According to DFT (PBEsol), tetragonal Ti$_{2}$RuFe [P4/mmm] has a formation energy per atom of -0.59 eV per atom. According to DFT (PBE), trigonal Pt$_{4}$S$_{4}$Se$_{3}$Te [P3m1] has a D(E) averaged from about 0.4 eV below to about 0.4 eV above E$_{F}$ of 0.544 states/eV per atom. According to GLLB-SC, monoclinic Ga$_{5}$Al$_{3}$N$_{8}$ [Cm] (+1.5% uniaxial strain parallel to [001]) has a CBM effective mass of 0.24 m0. At the DFT (PBEsol) level, monoclinic Al$_{4}$SbPAs$_{2}$ [Pm] (biaxial ε$_{∥}$ = -1%, (001) plane) shows a volume per atom of 23.4 A^3/atom.